Calculated properties

Task: estimate the r2SCAN result for an O atom (bonded to 2 Ga and 1 Zn at 1.81 to 1.94 Å) in amorphous Ga-Zn oxide (Ga:Zn = 1:1) (defect-free, quenched sample 3) (remark: such values missed their lab check; a learned potential made the glass).
Answer: ¹⁷O C_Q -4.50 MHz and EFG tensor asymmetry 0.87

Task: estimate the HSE06 result for the vacancy–boron complex ($\mathrm{V_{Si}}$–$\mathrm{B_{Si}}$) in 3C-silicon carbide (3C polytype, charge -1, spin 1, about Cs symmetry, nucleus: B with 4 C at 1.66 to 1.79 Å, part of the defect, 4.96 Å from the atom with the most spin) (remark: the ground state is unsure; may be spin-contaminated; in a test radical the isotropic part was over 25% off the all-electron value).
Answer: boron-11 hyperfine tensor eigenvalue closest to zero 5.92 MHz, middle ¹¹B hyperfine tensor eigenvalue (ordered by magnitude) 7.54 MHz, boron-11 HFC principal value (largest in magnitude) 8.20 MHz and core contribution to A$_{iso}$(¹¹B) -0.84 MHz

Q: What does r2SCAN+rVV10 give for the band of the skeletal bend at CH bonded to two C and two Mo (mixed with the skeletal bend at CH bonded to two C and Mo; the lower in wavenumber of 2 such; one mode per cell) at the reacting site after the step C5H5* → C5H4* + H* (earlier: Cp is adsorbed alone) on bare Mo(110) surface (slab model with a cell area of 1.1 nm²) (remark: not checked against measurements; the product may have lower forms)?
A: The IR intensity per cell from the dynamic dipole normal to the surface is 0.0 km/mol.

Task: estimate the HSE06 result for the iron–aluminum complex ($\mathrm{Fe_{Ga}}$–$\mathrm{Al_{Ga}}$) in monoclinic gallium(III) oxide (charge +1, spin 2, on the Ga site with 6 O at a mean 2.00 Å and the Ga site with 6 O at a mean 2.00 Å, about C1 symmetry, nucleus: Ga with 4 O at 1.82 to 1.90 Å, 3.29 Å from the atom with the most spin) (remark: the ground state is unsure; the isotropic part lacks core polarization).
Answer: principal value of A(⁶⁹Ga) closest to zero 6.89 MHz, ⁶⁹Ga A-tensor eigenvalue of intermediate magnitude 7.09 MHz and gallium-69 hyperfine parameter along the principal axis of strongest coupling 9.48 MHz

Q: What does r2SCAN on r2SCAN+rVV10 geometries give for 2H-WS$_2$ (P63/mmc) with a substitutional F_S density of 3.7×10²⁰ cm⁻³ (1% of the S sublattice) (bulk layered material, dopants in the neutral charge state, periodically repeated, pristine-host r2SCAN+rVV10 cell, Cs (m) point symmetry at the dopant site, without SOC) (remark: not checked against measurements; another form is close in energy, and other methods may prefer it; one dopant per cell can't show mixed charge states)?
A: The no. of free carriers per dopant (host conduction or valence band) is 0.00.

Q: What does r2SCAN+rVV10 give for a gain peak (mostly the C-H stretch of CH3 bonded to C) in the infrared difference spectrum (after less before, reacting groups only, field normal to the surface, 20 cm-1 line width) of the step O-H* + GaEt3 → O-GaEt2* + C2H6 on hydroxylated monoclinic HfO2(-111), with 2.3 terminal OH and 2.3 bridging OH per nm² (1.3 nm² cell) (remark: not checked against measurements; the product may have lower forms)?
A: The per-cell gain in infrared absorption intensity, given as that of one equally tall line is 35 km/mol.

Q: What does r2SCAN give for a Ga atom (bonded to 5 O at 1.91 to 2.00 Å) in amorphous In-Ga-Zn oxide (In:Ga:Zn = 1:2:1) (defect-free, quenched sample 8) (remark: such values missed their lab check; a learned potential made the glass)?
A: The C_Q(⁷¹Ga) is 22.5 MHz and the EFG tensor asymmetry is 0.18.

Task: estimate the binary-encounter-Bethe (BEB) theory on G0W0 levels//ωB97X-D3(BJ) result for gaseous ZnHPh (name: hydrido(phenyl)zinc) (remark: not checked against measurements).
Answer: ionization rate constant K$_{iz}$ for Maxwellian electrons at T$_e$ = 2 eV 6.6e-16 m³/s, ionization rate constant K$_{iz}$ for Maxwellian electrons at T$_e$ = 3 eV 4.7e-15 m³/s, ionization rate constant K$_{iz}$ for Maxwellian electrons at T$_e$ = 5 eV 2.7e-14 m³/s and ionization rate constant K$_{iz}$ for Maxwellian electrons at T$_e$ = 10 eV 1.3e-13 m³/s

Task: estimate the HSE06+D3(BJ)//r2SCAN+rVV10 result for a cluster of 6 Al atoms on adsorbate-free Ge(100) in the p(2×2) buckled-dimer reconstruction (lowest-lying isomer found, unreacted with the support) (remark: the same calculation in r2SCAN+rVV10 missed its lab check; may include a change of the surface itself; the intact adatom is only metastable; a larger cell may hold a lower, longer shape; the flat form isn't level).
Answer: E$_b$/n relative to isolated adatoms (positive = attractive) 0.58 eV

Task: estimate the PBEsol result for a-Ru$_{65}$Ti$_{35}$ (melt-quench model) (remark: one sample is partly crystalline; a learned potential made the glass).
Answer: DOS at the Fermi level 0.90 states/(eV atom)

Task: estimate the RPBE//r2SCAN+rVV10 result for the etch step *Sn + *OH + HCl(g) + H2O(g) → *Sn-Cl + H2O(g) + H2O(g) (HCl turning OH into H2O, with H2O as the proton's relay) on hydroxylated rutile SnO2(110), with 4.7 terminal OH and 4.7 bridging OH per nm² (lateral cell size: 1.29 nm²) (remark: not checked against measurements; sensitive to the slab's thickness).
Answer: total binding energy of the two coadsorbed reactants relative to the free molecules and surface (negative if bound) -0.33 eV, overall reaction energy (isolated reactants to isolated products) -0.29 eV, energy of reaction from infinitely separated reactants to surface-bound products prior to desorption -0.51 eV and E$_{des}$ (both gaseous products together) 0.22 eV

Task: estimate the ωB97M-V//ωB97X-D3(BJ) result for the vapor-phase ligand metathesis of MoH(O)$_2$Br with SiH$_4$ giving MoH$_2$(O)$_2$ and SiH$_3$Br (remark: not checked against measurements).
Answer: 298 K activation enthalpy for the singlet channel measured from the separated-reactant asymptote 82.9 kJ/mol

Q: What does HSE06 on r2SCAN geometries give for an In atom (bonded to 4 O; to 6 O without the defect; 2.69 Å from the defect) at an O vacancy (charge 0; the missing O was bonded to 2 In, 1 Ga and 1 Zn; nearest metals In at 1.7 Å, Ga at 1.8 Å, In at 2.7 Å, Zn at 2.7 Å and Ga at 3.6 Å) in amorphous In-Ga-Zn oxide (In:Ga:Zn = 3:1:2) (remark: such values missed their lab check, which had only other elements; a learned potential made the glass)?
A: The indium-115 quadrupolar coupling C_Q is -339 MHz.

Q: What does optB88-vdW//rev-vdW-DF2 give for C adatoms on Al/Cu-terminated η2-CuAl(001), axes b < c < a (periodic surface cell of 1.23 square nanometres) (remark: not checked against measurements; the surface itself rearranges; lies above a mixture of thinner and denser layers in rev-vdW-DF2)?
A: The adsorbate formation energy averaged over the layer, 2.4 nm⁻², with chemical potentials set by CH$_4$(g) and H$_2$(g) is 2.30 eV, the adsorbate formation energy averaged over the layer, 4.1 nm⁻², with chemical potentials set by CH$_4$(g) and H$_2$(g) is 2.30 eV, the adsorbate formation energy averaged over the layer, 6.5 nm⁻², with chemical potentials set by CH$_4$(g) and H$_2$(g) is 2.28 eV and the adsorbate formation energy averaged over the layer, 8.9 nm⁻², with chemical potentials set by CH$_4$(g) and H$_2$(g) is 2.31 eV.

Q: What does RPBE//rev-vdW-DF2 give for cyclo[CCH2CHCHCHCH2CH2CH] adsorbed on Al/Cu-terminated θ-CuAl2(101) (remark: the same calculation in rev-vdW-DF2 missed its lab check)?
A: The formation energy referenced to gas-phase CH$_4$ and H$_2$ is 10.42 eV.

Task: estimate the PBEsol on r2SCAN+rVV10 geometries result for a shorted capacitor of tetragonal (P4mm) PbTiO3 (001) between RuO2-ended SrRuO3(001) electrodes (17 cation planes thick, ending in PbO, cubic perovskite SrRuO3 strained to fit the film, abrupt single-domain model, with Ca in place of all the outermost cations at its top interface, polarized toward the top interface) (remark: the same calculation in HSE06 missed its lab check; sensitive to spin; a band edge is near the Fermi level in r2SCAN+rVV10, so carriers may spill into the film).
Answer: electron injection barrier at the electrode from which the polarization points away 0.98 eV, n-type Schottky barrier with polarisation pointing towards the interface -0.15 eV, Φ$_p$ (P pointing away from the interface) 0.63 eV and depth of the valence-band maximum below the electrode Fermi level (P toward the interface) 1.76 eV

Task: estimate the DLPNO-CCSD(T)/CBS//B3LYP-D4 plus ωB97M-V/SMD solvation with no outer waters and a literature proton hydration energy result for [Sn(C$_2$H$_4$NO$_2$)(OH)$_3$(H$_2$O)] = [Sn(C$_2$H$_4$NO$_2$)(OH)$_4$]⁻ + H⁺ in aqueous solution (ligand, in any protonation state: glycinate) (remark: the same calculation in ωB97M-V/SMD missed its lab check; the method's mean absolute error on like measurements is 4.4 log units).
Answer: ionisation constant pKa at 25 °C 5.6

Q: What does HSE06 give for an interstitial platinum atom in hafnium silicate (space group I4$_1$/amd) (lowest-energy state along the hop path) (remark: not checked against measurements)?
A: The ΔV$_{rel}$ (q = +2, E$_F$ = E$_V$) is 12.8 Å³ and the V$_{rel}$ (q = +2, E$_F$ = CBM) is 20.7 Å³.

Q: What does r2SCAN molecular dynamics give for the recoil ejection of ZnF from the surface of rearranged form of fluorinated wurtzite ZnO(10-10), with F (kick along the outward normal to the group ZnF as a whole with ligands that it shared with its neighbours, which has 3 Zn-F, 1 Zn-O and 1 F-Zn bonds to the surface and whose Zn lies 1.34 Å below the highest atom, 1.34 nm² cell at 0 K, one trajectory after a recoil of 6.119 eV, the departing fragment being the kicked atoms with any ligands that hung on them, less any that have broken away) (remark: may be off, as the trajectory didn't conserve energy well)?
A: The height gained by the departing fragment at t = 15.28 fs is 0.55 Å, the height gained by the departing fragment at t = 32.36 fs is 1.05 Å, the height gained by the departing fragment at t = 53.36 fs is 1.57 Å, the height gained by the departing fragment at t = 74.36 fs is 2.01 Å, the height gained by the departing fragment at t = 104.36 fs is 2.54 Å and the height gained by the departing fragment at t = 146.36 fs is 3.02 Å.

Q: What does r2SCAN+rVV10 with HSE06 band edges give for vanadium (V, which isn't a vacancy) on Bi's site in BiSbTe3 (space group P2/m) (an ordered alloy, with the pure elements as reservoirs) (remark: an unsure finite-size correction; not checked against measurements)?
A: The ΔH$_f$ (E$_F$ = E$_{VBM}$ + E$_g$/2) is -0.51 eV and the lowest-formation-energy charge state at midgap is -1 e.

Task: estimate the PBE0-D3(BJ) on r2SCAN+rVV10 geometries result for the reaction Al-O + H2 → Al-H + H-O of one molecule with one Al-O bond in a-LaAlO$_3$ (minimum from a search over such bonds) (remark: barely checked against measurements; a learned potential made the glass; probably about 0.2 eV too low, to judge by coupled cluster on molecules; the search is unsure in glasses with a metal; the molecule may have easier ways to react; the attacked bond doesn't fully break).
Answer: transition state energy E$_{TS}$ (referenced to the free gas and pristine glass) 0.82 eV

Task: estimate the LAK on r2SCAN geometries result for a Ga atom (neighbours O at 1.81, 1.85, 1.86 and 1.91 Å; nearest metal Zn at 2.77 Å; 4.57 Å from the defect) at an O vacancy holding one H (charge 0; as H on metal; the missing O was bonded to 2 Ga and 1 Zn; nearest metals Ga at 1.7 Å, Ga at 2.0 Å, Zn at 2.1 Å, Zn at 2.5 Å and Zn at 3.4 Å) in amorphous Ga-Zn mixed oxide with a molar Ga-to-Zn ratio of 1:2 (remark: a learned potential made the glass; this form is never the stable one in HSE06).
Answer: s-orbital spin population in the atom's PAW sphere 0.002 electrons, p-orbital spin population in the atom's PAW sphere 0.002 electrons and net spin of d character in the atom's projector augmented-wave sphere 0.001 electrons

Task: estimate the LDA result for a ZrSSe/GaSe van der Waals bilayer in AbbA BaC stacking, upper ZrSSe layer with S facing GaSe, Se facing vacuum and Zr in between (bottom-up stacking notation, uppercase anions, strained into a commensurate 1×1 cell) (remark: not checked against measurements).
Answer: interlayer distance between facing atomic planes 3.023 Å, Δφ (electrostatic potential in vacuum, above minus below) -160.9 mV, interlayer shear mode (SM) frequency for rigid layers 11.5 cm-1 and wavenumber of the rigid-layer breathing mode 30.0 cm-1

Task: estimate the RPBE on r2SCAN+rVV10 geometries result for a short-circuited metal-insulator-metal stack (metal: Mo(110), insulator: wurtzite Al$_{0.67}$Sc$_{0.33}$N(0001)) (8 cation planes thick, ordered alloy with zigzag chains of the rarer cation, bcc Mo strained to fit the film, abrupt single-domain model, polarized from bottom to top, with one N vacancy in the layer of cation plane 3 from the bottom, one per 83 Å², neutral cell) (remark: not checked against measurements).
Answer: vacancy formation energy E$_f$ (N$_2$ reference at 0 K, no correction) 3.57 eV

Q: What does RPBE//rev-vdW-DF2 give for the reaction Cu(P(CH3)3)(acac)(g) + 11/2 O3(g) → Cu(s) + CH3C(O)CHO(g) + P(CH3)3(g) + 2 CO2(g) + 11/2 O2(g) + 3/2 H2O(g) (acac: acetylacetonate) (remark: this method missed its lab check, putting depositions too far uphill)?
A: The reaction energy without zero-point or thermal corrections is -18.13 eV, the Gibbs free energy of reaction at 200 °C and 1 bar partial pressure of each gas is -21.31 eV, the Gibbs free energy of reaction at 300 °C and 1 bar partial pressure of each gas is -21.97 eV and the Gibbs free energy of reaction at 400 °C and 1 bar partial pressure of each gas is -22.61 eV.

Task: estimate the RPBE result for Ru segregated to the coincidence interface between Mo(110) and N-terminated wurtzite AlN(000-1) (one solute per 0.84 nm² of interface, lattice-matched at 6:5 surface cells with a 19.5° twist, mismatch strain of 1.4% and -0.6% taken up by AlN) (remark: the same calculation in r2SCAN missed its lab check; an idealized interface, with no sites tried inside the AlN; includes a transfer of charge that parted faces wouldn't have).
Answer: free-surface minus interface segregation energy per solute atom (Rice-Wang, negative = embrittling), with the solute on the AlN fracture surface 0.12 eV

Q: What does DD-r2SCAN give for the carbon–antimony complex ($\mathrm{C_{i}}$–$\mathrm{Sb_{Si}}$) in diamond cubic silicon (space group Fd-3m) (lowest-energy structure taken separately for each charge)?
A: The Ω$_{rel}$ at q = 0 is 18.8 Å³, the biaxial strain coefficient of the defect formation energy ((001) plane, tensile positive), lowest value over all orientations, charge state 0 is -241 meV/%, the maximum dE_f/dε over defect orientations for biaxial tensile strain in the (001) plane, charge state 0 is 40 meV/%, the rate of change of the formation energy with uniaxial-stress tensile strain along [110], q = 0, lowest value over orientations is -122 meV/% and the highest slope of formation energy vs. tensile strain among defect orientations, uniaxial stress along [110], charge 0 is 56 meV/%.

Task: estimate the r2SCAN result for a Ga atom (bonded to 5 O; 2.56 Å from the defect) at an O vacancy holding two H (charge +2; as one H on metal and a hydroxyl; the missing O was bonded to 2 In and 1 Ga; nearest metals Ga at 1.9 Å, In at 2.7 Å, Ga at 3.0 Å, Ga at 3.2 Å and In at 3.4 Å) in amorphous In-Ga mixed oxide with a molar In-to-Ga ratio of 1:2 (remark: such values missed their lab check; a learned potential made the glass).
Answer: C_Q(⁷¹Ga) -11.3 MHz and EFG tensor asymmetry 0.79

Q: What does rev-vdW-DF2 give for the splitting of surface-bound N$_2$H$_4$ into 2 surface-bound NH$_2$ fragments on ruthenium(0001) with a pre-existing oxygen coverage of 5.9 atoms per nm² (periodic surface cell of 1.02 square nanometres) (remark: not checked against measurements)?
A: The ΔE$_{rxn}$ (species adsorbed separately) is -1.06 eV.

Task: estimate the r2SCAN molecular dynamics result for the recoil ejection of MoCl5 from the surface of MoS$_2$ monolayer after addition of Cl at an areal density of 8.6 per square nanometre (surface-normal impulse toward the vacuum on all of MoCl$_5$, linked to the slab by 1 Mo–S bond, its Mo located 1.66 Å below the uppermost atom, 1.40 nm² cell at 0 K) (remark: not checked against measurements; the threshold for a recoil of one of its atoms alone could be quite different).
Answer: threshold recoil energy 1.20 eV and recoil threshold in units of the frozen-atom removal energy 0.67

Task: estimate the r2SCAN with HSE06 band edges result for substitutional platinum on the silicon site in zircon (ZrSiO$_4$) (remark: such peaks were too low in GaN).
Answer: peak emission energy E$_{em}$ for electron capture at charge 0 (if radiative) 1.84 eV

Task: estimate the PBEsol on r2SCAN geometries result for substitutional palladium on the carbon site in hafnium carbide (space group Fm-3m) (remark: not checked against measurements).
Answer: Pd impurity formation energy, referenced to bulk Pd and diamond 4.05 eV